{"formula": "adsorbate-free Rh(111) surface", "case": "ordered monolayer of the thiol C11H24OS (R-SH → RS* + ½ H2, R = 11-hydroxyundecyl), grafting density 5.36 molecules/nm², 1 per simulation cell", "xc": "rev-vdW-DF2", "tail gauche bond count [per cell]": 0, "mean molecule–substrate bond count [per molecule]": 3, "average adsorbate–substrate bond length d(S–Rh) [Å]": 2.44}
{"formula": "amorphous In-Ga-O with In:Ga = 1:1", "case": "O atom (bonded to 2 In and 1 Ga; 3.20 Å from the defect) at an O vacancy (charge +2; the missing O was bonded to 3 In and 1 Ga; nearest metals In at 2.3 Å, Ga at 2.4 Å, In at 2.6 Å, In at 2.8 Å and In at 3.8 Å)", "xc": "LAK on r2SCAN geometries", "remark": "such values missed their lab check; a learned potential made the glass", "nuclear quadrupole coupling constant C_Q of ¹⁷O [MHz]": 4.39}
{"formula": "zinc-blende CdTe", "sg": "F-43m", "case": "P on Te's site next to P on Te's site, charge +2, C1 symmetry, local vibrational mode: the 6th highest of 7 found about its light atoms", "xc": "DFT-r2SCAN", "vibrational frequency in the harmonic approximation [cm⁻¹]": 178}
{"formula": "shorted metal-ferroelectric-metal structure of Pca2_1 ZrO2(001) with Ti-terminated TiC(111) as top and bottom electrodes", "case": "monodomain film of 8 cation layers, rocksalt TiC electrodes strained to the film lattice, sharp interfaces, P relative to cubic fluorite", "xc": "HSE06 band edges on the r2SCAN+rVV10 line-up", "remark": "this method missed its lab check; the film became distorted at an interface", "EC − EF at the interface that the polarisation points away from [eV]": 0.94, "Φn (P pointing toward the interface) [eV]": 0.81, "EF − EV at the interface that the polarisation points away from [eV]": 4.60, "φBp at the interface where P points from the film into the electrode [eV]": 4.72}
{"formula": "GaN (gallium nitride)", "case": "iron on the gallium site adjacent to the nitrogen self-interstitial (Fe_Ga–N_i), charge -1, spin 3/2, about Cs symmetry, nucleus: Ga with 5 N at 1.92 to 2.03 Å, 3.17 Å from the atom with the most spin", "xc": "DFT-HSE06", "⁶⁹Ga quadrupole coupling constant [MHz]": 28.8, "asymmetry of the EFG tensor": 0.15, "atomic spin population (Voronoi partitioning) [electrons]": 0.004, "net s-electron spin within the atom's projector augmented-wave sphere [electrons]": 0.003, "integrated p spin density inside the atomic PAW sphere [electrons]": 0.005, "d-projected spin magnetization within the atom's PAW sphere [electrons]": -0.003}
{"formula": "HfZrO4 (HZO)", "sg": "Pc", "case": "titanium on the hafnium site (Ti_Hf), overall spin moment 1 μB when the defect charge is +1, 0 μB when it is 0", "xc": "HISS", "remark": "the same atoms are lower as another defect; such values missed their lab check", "emission bandwidth at 0 K for electron capture by a center of charge +1 [eV]": 0.57}
{"formula": "Si3H8 adsorbed on Si-terminated IrSi(011) (axes b < a < c) precovered with 2.5 CH2CHCH2 per nm²", "case": "A = 1.57 nm²", "xc": "optB88-vdW//rev-vdW-DF2", "remark": "the same calculation in rev-vdW-DF2 missed its lab check on clean surfaces; it may split as it lands; an adsorbed state may be short-lived; it binds differently on the clean surface", "adsorption energy relative to that on the clean surface (positive = destabilized) [eV]": 0.04}
{"formula": "bare tantalum (110) substrate", "case": "band of the bend of CH bonded to two C and two Ta (the 2nd highest in wavenumber of 9 such; 2 modes per cell) at the reacting site after the step RuCp2 → Ru(C5H5)* + C5H5*, simulation cell of 1.2 nm²", "xc": "rev-vdW-DF2", "remark": "not checked against measurements; the product may have lower forms", "IR band intensity per simulation cell (electric field along the surface normal) [km/mol]": 0.0}
{"formula": "V_N + H near the HfO2/GaN(0001) interface", "case": "depth 1.5 Å in the GaN, Ga-polar (0001) face against HfO2, interface 1", "xc": "DFT-HSE06", "remark": "one site in one model; its depth differs with its charge; this method missed its lab check", "A_iso(69Ga) of the atom with the highest spin population, q = -1 [MHz]": 1037.4}
{"formula": "Ge(111) with every top Ge atom bearing a single H", "case": "etch step (*Ge)3GeCl + HF(g) → (*Ge)2GeClF + *GeH (HF breaking the Ge-Ge back bond), cell area 1.25 nm²", "xc": "rev-vdW-DF2//r2SCAN+rVV10", "remark": "not checked against measurements", "reactant adsorption energy before reaction (negative means binding) [eV]": -0.28, "reaction energy referenced to the separated reactants [eV]": 0.59}
{"formula": "m-hafnium oxide", "case": "indium on the hafnium site adjacent to silicon on the hafnium site (In_Hf–Si_Hf), charge 0, spin 1/2, about C1 symmetry, nucleus: O with 1 Si at 1.83 Å and 2 Hf at 2.11 Å, 2.48 Å from the atom with the most spin", "xc": "r2SCAN on HSE06 geometries", "remark": "a lower, rearranged state exists; in a test radical the isotropic part was over 25% off the all-electron value", "¹⁷O isotropic hyperfine coupling constant [MHz]": -4.03, "anisotropic ¹⁷O hyperfine coupling constant b (A∥ = a + 2b) [MHz]": -4.10}
{"formula": "amorphous In-Ga oxide (In:Ga = 3:1)", "case": "O atom (neighbours Ga at 1.90 Å (which has 5 O), In at 2.12 Å (5 O), In at 2.18 Å (6 O)), defect-free, quenched sample 8", "xc": "HSE06 ΔSCF on r2SCAN geometries", "remark": "not checked against measurements; a learned potential made the glass", "XPS chemical shift ΔEb of the O 1s level relative to its mean in the defect-free film [eV]": -0.15}
{"formula": "zinc-blende ZnS", "sg": "F-43m", "case": "vacancy of S next to a vacancy of S, charge -2", "xc": "DFT-r2SCAN", "remark": "such values missed their lab check, which had only other elements", "ΔEB(Zn 2p) w.r.t. perfect bulk (initial-state approx., 1 atom, 1.0 Å from defect center) [eV]": -0.70, "ΔEB(Zn 2p) relative to the perfect crystal (initial state, mean of 2 atoms 2.2 Å from the defect centre) [eV]": -0.67, "ΔEB(Zn 2p) relative to the perfect crystal (initial state, mean of 2 atoms 2.7 Å from the defect centre) [eV]": -0.64, "sulfur 2p initial-state core-level shift (CLS) in binding energy with respect to the pristine crystal, for the one atom with the lower value among 2 inequivalent types 3.0 Å from the center of the defect [eV]": -0.74, "initial-state ΔEB(S 2p) w.r.t. perfect crystal (one atom at r = 3.0 Å from defect center, higher-valued of 2 site types at this r) [eV]": -0.60, "ΔEB(S 2p) w.r.t. perfect bulk (initial-state approx., 1 atom, 3.2 Å from defect center) [eV]": -1.01}
{"formula": "monoclinic ZrO2", "sg": "P21/c", "case": "C on O's site next to Ge on Zr's site, charge -1, spin 1/2, on the O site with 4 Zr at a mean 2.21 Å, about C1 symmetry, nucleus: Ge with 3 O at 1.81 to 1.87 Å and 1 C at 1.91 Å, part of the defect, 1.91 Å from the atom with the most spin", "xc": "DFT-HSE06", "remark": "this charge is never the stable one", "⁷³Ge quadrupolar coupling constant [MHz]": 79.8, "asymmetry of the EFG tensor": 0.33, "atomic spin population (Voronoi partitioning) [electrons]": -0.003, "net s-electron spin within the atom's projector augmented-wave sphere [electrons]": -0.009, "integrated p spin density inside the atomic PAW sphere [electrons]": -0.005, "d-projected spin magnetization within the atom's PAW sphere [electrons]": 0.006}
{"formula": "α-quartz silica", "case": "aluminum on the silicon site adjacent to boron on the silicon site (Al_Si–B_Si), global-minimum configuration found for each charge state", "xc": "DFT-HSE06", "remark": "the supercell may bias an open shell's anisotropy; not checked against measurements", "P_min (q = -1, EF at VBM), lowest principal value of the elastic dipole tensor Pij (P > 0 for expansion) [eV]": -4.3, "middle eigenvalue of the elastic dipole tensor, charge state -1, EF at the valence band maximum (positive for lattice expansion) [eV]": -0.8, "largest principal value of the elastic dipole tensor in charge state -1 with the Fermi level at the VBM (positive for lattice expansion) [eV]": 3.9}
{"formula": "amorphous In-Zn oxide (In:Zn = 1:5)", "case": "O atom (neighbours Zn at 1.95 Å (which has 4 O), Zn at 1.98 Å (4 O), In at 2.13 Å (5 O), In at 2.28 Å (5 O); 2.48 Å from the defect) at an O vacancy (charge 0; the missing O was bonded to 2 In and 2 Zn; nearest metals Zn at 1.7 Å, In at 1.9 Å, In at 2.3 Å, Zn at 2.3 Å and Zn at 2.9 Å)", "xc": "DFT-r2SCAN", "remark": "not checked against measurements; a learned potential made the glass; it may ionize in a larger cell; with the core hole its sign may differ", "O 1s binding energy shift without final-state effects, relative to the O average in the defect-free film [eV]": 0.39, "initial-state ΔBE(O 1s) vs. the same atom without the defect [eV]": 0.59}
{"formula": "Ru-for-Co substitution at the Σ9 (221)[1-10] STGB of fluorite-structured CoSi2", "case": "areal solute density 2.36 atoms/nm²", "xc": "PBEsol + Landauer transport", "remark": "the same calculation in r2SCAN missed its lab check on pure metals' clean boundaries; may not be converged", "additional specific resistance due to the solute [fΩ m²]": -0.18, "Sharvin-corrected specific resistance [fΩ m²]": 1.71, "mean electron reflection probability [%]": 58.4, "ballistic Landauer conductance per unit area [×10¹⁵ S/m²]": 0.3412}
{"formula": "reaction RuCl2(CO)3* → RuCl(CO)3* + Cl* on Ru/Si-terminated CsCl-type RuSi(110) with 16.5 Ru per nm² preadsorbed", "case": "A = 0.97 nm²", "xc": "harmonic transition-state theory on r2SCAN+rVV10//rev-vdW-DF2", "remark": "the same calculation in rev-vdW-DF2 missed its lab check on clean surfaces' barriers; the program warned about an electronic state; no saddle, as the path falls straight to the products; may be too fast, as any rise to the separated fragments isn't counted; further bonds break past the saddle", "log10 of the reaction probability per incident gas molecule at 300 °C": 0.0}
{"formula": "the transition state for diffusion of F into the Al-terminated Al3Ti(110) surface", "case": "the most weakly bound atom of an adsorbed layer of 5.7 F atoms/nm² (4 per cell), with the others left on the surface, between its most stable site on the surface and that up to 2.15 Å deep", "xc": "rev-vdW-DF2", "largest atomic displacement in the host lattice caused by all the cell's fluorine atoms together [Å]": 0.69, "energy needed to deform the host lattice to accommodate all F atoms in the cell [eV]": 1.56}
{"formula": "amorphous Ga-Zn-O with Ga:Zn = 5:1", "case": "O atom (bonded to 3 Ga; 2.54 Å from the defect) at an O vacancy (charge +2; the missing O was bonded to 2 Ga and 1 Zn; nearest metals Ga at 2.1 Å, Ga at 2.5 Å, Zn at 2.6 Å, Ga at 2.9 Å and Ga at 3.3 Å)", "xc": "HSE06 on r2SCAN geometries", "remark": "such values missed their lab check; a learned potential made the glass; includes a lasting rearrangement of the glass", "nuclear quadrupole coupling constant C_Q of ¹⁷O [MHz]": 6.08}
{"formula": "splitting of Ge(OGeH3)(OH)2-OGeH3 (GeO2 model cluster) at the Ge–O bond by H2O2 (its O–O bond remaining unbroken) under aqueous conditions", "case": "3 extra explicit H2O, [etchant] = 1 M, associative pathway", "xc": "LC-ωPBE-D3(BJ)/SMD//B3LYP-D4", "remark": "this method missed its lab check; the change with temperature is unreliable", "log10 k (Eyring, per bond, k in s⁻¹, 80 °C, 1 M etchant)": 2.0}
{"formula": "the reaction CH3C(CH2)(CH3)N* → CH3C(CH2)CH3* + N* on Si-terminated Mo3Si(110) precovered with 14.8 N per nm²", "case": "1.35 nm² cell", "xc": "optB88-vdW//rev-vdW-DF2", "remark": "the same calculation in rev-vdW-DF2 missed its lab check on clean surfaces' barriers; the surface itself rearranges; the layer rearranges into a lower form than its reference; the layer has a lower arrangement that the search missed; counts from the reactant's rearranged layer; the top may be too high, as its layer is in a higher form than the reactant's; may include a further rebuilding of the surface; no saddle, and the path may rise further", "energy barrier of the proposed pathway from the adsorbed reactant [eV]": 1.70, "peak energy of the proposed pathway relative to the adsorbed products at infinite separation [eV]": 0.17}
{"formula": "single N adatom on clean NiSi(010) (Pnma setting with b as the shortest axis)", "xc": "transition-state theory on r2SCAN+rVV10", "remark": "this method missed its lab check on barriers; probably depends on the cell's size; the thin slab distorts; the surface is metastable, as it has a lower form", "per-path rate constant for hopping in the lowest-barrier direction at 25 °C [s⁻¹]": 5.1e-18, "per-path rate constant for hopping in the lowest-barrier direction at 100 °C [s⁻¹]": 6.4e-12, "per-path rate constant for hopping in the lowest-barrier direction at 250 °C [s⁻¹]": 5.8e-05, "per-path rate constant for hopping in the lowest-barrier direction at 400 °C [s⁻¹]": 0.43}
{"formula": "β-Ga2O3 (C2/m) with Ta on 8.33% of the Ga sites (3.2×10²¹ cm⁻³)", "case": "periodic array of neutral dopants, site beside 6 O, at the undoped r2SCAN lattice, site symmetry m, no spin-orbit coupling", "xc": "DFT-r2SCAN", "remark": "the same calculation in HSE06 missed its lab check; the band is ill-defined, so it's taken as rigid; dopant states pin the Fermi level, so the carrier count is an estimate", "Fermi level position above the VBM [eV]": 4.736, "doping-induced increase in optical bandgap [eV]": 1.777}